DFT results

CuAl2 (space group I4/mcm), randomly placed Al atoms on Cu sites, 6.2 per 100 lattice sites, or 19% of the Cu sites / PBEsol / minimum interatomic distance r_min for Cu-Cu pairs 2.41 Å / smallest separation between any copper atom and its nearest aluminum neighbour 2.37 Å / minimum interatomic distance r_min for Al-Al pairs 2.53 Å